Calculated properties

amorphous SiO$_2$ with 4.1 OH/nm², band of the Si-O stretch of O bonded to Hf and Si (the higher in wavenumber of 2 such; one mode per cell) at the reacting site before the step O-H* + (O)2Hf(C5H5)(NMe2)* → (O)3Hf(C5H5)* + HNMe2 (earlier: HfCp(NMe2)3 binds at O-H and loses NMe2 as HNMe2, then the grafted group loses NMe2 as HNMe2 to another O-H), 1.5 nm² surface cell / rev-vdW-DF2 (remark: not checked against measurements; one small patch, and a learned potential made the glass) / infrared intensity (per cell, field normal to the surface): 350 km/mol